First-principles data

Q: What does DFT (r2SCAN) give for YAlCO in P63mc?
A: The electron polaron coupling constant α is 1.00, the polaron binding energy for electrons is 76 meV, the electron effective mass including polaronic renormalisation is 0.62 mₑ, the Fröhlich coupling constant α for holes is 1.22, the polaronic binding energy of a hole is 94 meV and the hole-polaron mass m_pol is 1.3 mₑ.

Q: What does DFT (r2SCAN) give for HfAgYS4 in Imma?
A: The electron polaron coupling constant α is 1.14, the polaron binding energy for electrons is 39 meV, the electron effective mass including polaronic renormalisation is 0.48 mₑ, the Fröhlich coupling constant α for holes is 1.36, the polaronic binding energy of a hole is 47 meV and the hole-polaron mass m_pol is 0.68 mₑ.